an isolated pair of neutral Hf and Ir atoms (lowest electronic state found, relative to the separate atoms) was studied in scalar-relativistic r²SCAN (remark: not checked against measurements), where its interatomic potential at 1 Å equals 270.6 eV. The Hf<sub>Si</sub>–V<sub>O</sub> center in low quartz (silicon(IV) oxide) (charge -1, spin 1/2, about C1 symmetry, nucleus: Si with 4 O at 1.58 to 1.63 Å, 3.23 Å from the atom with the most spin) was studied in DFT-HSE06 (remark: a lower, rearranged state exists; the isotropic part lacks core polarization), where its ²⁹Si HFC A<sub>xx</sub> (principal value of smallest magnitude) equals -11.1 MHz, its ²⁹Si A-tensor principal component of second-largest magnitude equals -11.8 MHz and its ²⁹Si principal hyperfine coupling constant of largest magnitude equals -14.0 MHz. Within PBEsol on r²SCAN+rVV10 geometries, LaScO<sub>3</sub> in its perovskite form (epitaxial (001) film, +2% in-plane biaxial strain, P21/m symmetry, axes a<sub>pc</sub> ≤ b<sub>pc</sub>) (remark: not checked against measurements) is found to have a mean Z*<sub>aa</sub>(O) of -2.64 e, an average Born effective charge of O along the b axis of -2.77 e and an average Born effective charge of O along the c axis of -2.81 e. Within DFT-r2SCAN, an O atom (bonded to 1 In and 2 Ga; 3.81 Å from the defect) at interstitial H (charge +1; as a hydroxyl; nearest metals Zn at 2.5 Å, Zn at 2.5 Å, Zn at 2.5 Å, Ga at 3.2 Å and Ga at 3.2 Å) in amorphous 1:2:1 indium-gallium-zinc oxide (remark: not checked against measurements; a learned potential made the glass; without the cell's charged background, about 0.2 eV higher per unit of positive charge; with the core hole its sign may differ) is found to have an O 1s BE shift (initial state only) vs. mean O BE of the defect-free film of 0.00 eV and an O 1s binding energy shift in the initial-state approximation, relative to the same atom without the defect of -0.08 eV. Within ωB97X-D3(BJ), gaseous MnF4 (name: manganese tetrafluoride) is found to have a Mn partial atomic charge (Hirshfeld) of 0.71 e, an algebraically smallest Hirshfeld charge of an individual fluorine atom of -0.21 e, a highest Hirshfeld charge on any F atom of -0.15 e, a Mn Hirshfeld spin population of 2.62, a min. Hirshfeld spin on one F atom of 0.06 and a maximum Hirshfeld atomic spin population for F of 0.12. Within r²SCAN+rVV10, zinc-blende-type AlN alloyed with B and Lu at cation fractions of 8.33% and 8.33%, respectively (relaxed lattice parameters and positions (zero stress), one Al<sub>40</sub>B<sub>4</sub>Lu<sub>4</sub>N<sub>48</sub> SQS, no configurational averaging) is found to have an effective coordination number of Al of 4.0, a mean bond distance of Al to its bonded neighbours of 1.893 Å, an effective coordination number of Lu of 4.0, a mean bond distance of Lu to its bonded neighbours of 2.122 Å, an effective coordination number of B of 3.8 and a mean bond distance of B to its bonded neighbours of 1.663 Å. the gas-phase dissociation Si(vinyl)Cl2 → SiCl2 + C2H3 was studied in ωB97M-V//ωB97X-D3(BJ) (remark: not checked against measurements), where its bond cleavage energy at 0 K equals 2.23 eV. a Ru monomer on bare TiC(100) was studied in rev-vdW-DF2 (remark: the same calculation in r2SCAN+rVV10 missed its lab check on metal adatoms), where its energy change on adsorbing an isolated atom on the surface (negative if bound) equals -4.746 eV. An O atom (bonded to 1 In, 1 Ga and 2 Zn; 3.07 Å from the defect) at an O vacancy (charge +2; the missing O was bonded to 3 In; nearest metals In at 2.1 Å, In at 2.2 Å, In at 2.2 Å, Zn at 3.0 Å and In at 3.2 Å) in non-crystalline InGaZnO<sub>4</sub> was studied in DFT-r2SCAN (remark: such values missed their lab check; a learned potential made the glass), where its ¹⁷O quadrupolar coupling constant C_Q equals -1.43 MHz and its η<sub>Q</sub> equals 0.64. An ordered monolayer of the phosphonic acid C4H11O3P (R-PO(OH)2 → RPO3H* + H*, R = butyl, H* on a surface anion) on bare monoclinic ZrO2(-111) (4.51 molecules per nm², 2 per cell) was studied in r²SCAN+rVV10 on rev-vdW-DF2 geometries (remark: not checked against measurements; a proton has passed between the heads, so the equation gives their average form), where its SAM formation energy per molecule vs the unfunctionalized surface and gas-phase precursor (negative if exothermic) equals -3.12 eV. Within rev-vdW-DF2, CH<sub>3</sub>N adsorbate on TaSi<sub>2</sub>(10-12), Si-terminated is found to have a sum of net atomic Bader charges over the adsorbate of -1.27 e, an adsorption-induced work function change at a coverage of one adsorbate per 1.53 nm² of -0.20 eV and a highest harmonic wavenumber of the adsorbate of 2986 cm-1. Within r²SCAN+rVV10, atomic O adsorbed on clean Nb(110) (surface coverage 0.81 /nm²) (remark: this method missed its lab check) is found to have an energy of adsorption, negative when adsorption is favorable of -7.99 eV and an adsorption energy referenced to half a gas-phase O<sub>2</sub> molecule of -5.16 eV.